First-principles data

FeTiTe<sub>2</sub> (No. 53) | r2SCAN+rVV10 | average net Bader charge per Fe atom: 0.15 e | average net Bader charge per Ti atom: 1.32 e | average net Bader charge per Te atom: -0.74 e
TaNS (No. 166) | r2SCAN+rVV10 | average net Bader charge per Ta atom: 2.50 e | average net Bader charge per N atom: -1.58 e | average net Bader charge per S atom: -0.91 e
RbBa3TaO6 (R-3c) | r2SCAN | average net Bader charge per Rb atom: 0.79 e | average net Bader charge per Ba atom: 1.56 e | average net Bader charge per Ta atom: 2.90 e | average net Bader charge per O atom: -1.39 e
cubic Cr<sub>3</sub>B<sub>7</sub>O<sub>13</sub>Cl boracite | r2SCAN+U | average net Bader charge per Cr atom: 1.52 e | average net Bader charge per B atom: 2.43 e | average net Bader charge per O atom: -1.60 e | average net Bader charge per Cl atom: -0.83 e